When Au8Sb [I4/mmm] is calculated with MS0 (remark: doubtful: it includes the strain energy of another functional's geometry), the formation energy is 0.04 eV per atom.
We ran r²SCAN on Y<sub>4</sub>Al<sub>3</sub>GaO<sub>12</sub> [P-1] and found that its formation energy is -3.53 eV per atom.
When Ca<sub>3</sub>SnSe<sub>4</sub> [P4/mmm] is calculated with SCAN+rVV10 (remark: doubtful: it includes the strain energy of another functional's geometry), the formation energy is -1.81 eV per atom.
When Sc<sub>5</sub>Ir<sub>4</sub>Pd [P4/mmm] is calculated with GGA-PBEsol, the formation energy is -1.00 eV per atom.
When CuAlSTe [Cc] is calculated with WC, the formation energy is -0.54 eV per atom.
We ran rev-vdW-DF2 on Sn3Si2GeN8 [Cm] (remark: doubtful: it includes the strain energy of another functional's geometry) and found that its formation energy is -0.18 eV per atom.
We ran MACE-MPA-0 (machine-learned potential) on CuAg2O [C2/m] and found that its formation energy is -0.14 eV per atom.
We ran r2SCAN+D3(BJ) on WAlN2 [P3m1] and found that its formation energy is -0.86 eV per atom.
When InPd<sub>4</sub>Bi<sub>3</sub> [Imm2] is calculated with r²SCAN, the formation energy is -0.34 eV per atom.
We ran r2SCAN+SOC on Pd<sub>3</sub>AuBi<sub>6</sub>Sb<sub>2</sub> [R-3] (remark: doubtful: it includes the strain energy of another functional's geometry) and found that its formation energy is -0.14 eV per atom.
When Cr<sub>3</sub>FeCo<sub>4</sub> [Fmm2] is calculated with GGA-PBEsol, the formation energy is -0.02 eV per atom.
We ran HSE on TiNb [Pm-3m] (remark: doubtful: it includes the strain energy of another functional's geometry) and found that its formation energy is 0.17 eV per atom.